| compound | symmetry | theory | DOS within ~0.2 eV of E_F [states/eV per atom] | average Fermi velocity [10⁵ m/s] |
|---|---|---|---|---|
| ZrPtCuSn | F-43m | rMS-RPBEl | 0.386 | 5.898 |